| formula | space group | case | method | result | observed |
|---|---|---|---|---|---|
| AlPtLa2Ge2 | Imm2 | - | GGA-PBE | mean atomic volume 23.6 Å^3/atom | - |
| PdFeMn | P3m1 | - | SevenNet-0 (machine-learned potential) | VRH shear modulus G 68.53 GPa; E_VRH 184.0 GPa; elastic stiffness coefficient c11 332.2 GPa; elastic stiffness coefficient c12 170.4 GPa; elastic stiffness coefficient c13 78.64 GPa; elastic stiffness coefficient c33 430.2 GPa | - |
| Os | P63/mmc | - | GGA-PBEsol | Debye temperature derived from elastic moduli 485.4 K | Debye temperature = 500 K (hexagonal) |
| Al2Ga3InN6 | P3m1 | +1.2% biaxial strain in the (0001) plane | PET-MAD-S 1.6 (machine-learned potential) | total energy per atom referenced to zero strain 4.023 meV/atom; ⟨σ_∥⟩ (tension positive) 4.515 GPa | - |
| wurtzite MgTe | P63mc | - | PET-OMAD-S (machine-learned potential) | K_0 36 GPa | - |
| SnSi7C5Ge3 | Pm | +0.75% biaxial strain in the (010) plane | GGA-PBEsol | mean atomic volume 13.8 Å^3/atom | - |
| ZnAg2O2 | P21/c | on the lattice of Na2ZnO2 | HSE | computed E_gap 0.37 eV | - |
| wurtzite AlP | - | -3.6% biaxial strain in the (11-20) plane, other dimensions held | GW (G0W0 from LDA) | computed minimum direct band gap 3.192 eV | unstrained AlP (F-43m): smallest direct gap = 3.6 eV (298 K) |